We ran LAK on r²SCAN geometries on an O atom (bonded to 2 In and 1 Ga; 2.91 Å from the defect) at interstitial H (charge -1; as a hydroxyl; nearest metals Zn at 2.6 Å, In at 2.8 Å, In at 2.8 Å, Zn at 2.9 Å and Zn at 3.1 Å) in amorphous InGaZnO4 of low density (4.75 g/cm³) (remark: such values missed their lab check; a learned potential made the glass; it may ionize in a larger cell; metals trap two of the electrons, and in HSE06 such forms are almost never as stable as charge +1) and found that its quadrupole coupling C_Q of ¹⁷O is 4.06 MHz.